Computed values

formula & space group & case & theory & result \\
\hline
HgSi$_{2}$O$_{5}$ & #2 & - & r2SCAN0 & high-frequency dielectric constant 2.50; frequency of the lowest Γ-point optical mode 23 cm⁻¹; highest phonon frequency at Γ with the non-analytical term correction 1219 cm⁻¹ \\
Mg$_{3}$YN$_{3}$ & #194 & - & r2SCAN with the gap of HSE06, with independent particles & imaginary part of the film's refractive index at 193 nm 1.29; n (film, λ = 193 nm) 2.53 \\
MgTi(BO3)2 & R-3 & - & r2SCAN+U & calculated band gap 3.50 eV \\
chalcopyrite MgSiAs$_{2}$(103) surface & - & - & r2SCAN+rVV10 & surface energy 0.97 J/m2 \\
SrCs$_{2}$SiS$_{4}$ & #14 & temperature: 300 & Boltzmann equation in r2SCAN & orientationally averaged κ$_{lat}$ at 300 K from r2SCAN 0.46 W/(m·K); smallest eigenvalue of the κ$_{L}$ tensor at 300 K (r2SCAN-BTE) 0.38 W/(m·K); lattice thermal conductivity anisotropy ratio κ$_{max}$/κ$_{min}$ at 300 K (BTE, r2SCAN) 1.45; average phonon broadening relative to mode frequency at 300 K from the BTE with the r2SCAN functional 3.68 %; fraction of the phonon thermal conductivity carried by interband tunneling at 300 K (r2SCAN BTE) 28.81 % \\
W$_{2}$Nb$_{3}$Ti$_{3}$O$_{16}$ & #2 & - & optB86b-vdW & volume per atom 11.2 Å^3/atom \\
Ag$_{3}$Rb$_{11}$O$_{5}$ & #160 & wavelength: 633, thickness: 10 & DFT-r2SCAN & difference in reflectivity between polarization directions at a wavelength of 633 nm 10 points \\
Cu$_{2}$CaSi$_{2}$ & #139 & - & r2SCAN+rVV10 & heat of formation -0.44 eV atom⁻¹ \\
Hg$_{3}$As$_{4}$O$_{8}$ & #14 & - & Meep, on r2SCAN+rVV10 with the gap of HSE06 & wire-grid extinction ratio (ER) at λ = 193 nm 30.4 dB; pass-axis transmittance of the wire grid at 193 nm 31 % \\
SnZnHgTe$_{4}$ & #113 & temperature: 300 & r2SCAN+rVV10 & phonon thermal conductivity κ$_{ph}$ in the direction where it is highest, from the Boltzmann equation with r2SCAN at 300 K 1.16 W/(m·K); r2SCAN-BTE orientationally averaged lattice thermal conductivity at 300 K in the isotopically pure limit 1.10 W/(m·K); τ$_{4ph}$⁻¹/τ$_{tot}$⁻¹ for heat-carrying modes (r2SCAN-BTE, T = 300 K) 18.6 %; phonon MFP at 50% of cumulative κ$_{L}$ at 300 K from the Boltzmann transport equation with r2SCAN 38.7 nm; κ$_{L}$ along a at 300 K (BTE, r2SCAN) 1.16 W/(m·K); lattice thermal conductivity along the b axis at 300 K (BTE, r2SCAN) 1.16 W/(m·K) \\
ZrGa$_{2}$ZnN$_{4}$ & #7 & - & DFT-r2SCAN & heat of formation -0.82 eV atom⁻¹ \\
Ag3In8Ga & I4/mmm & (111) surface & DFT-r2SCAN & surface energy 0.60 J/m2 \\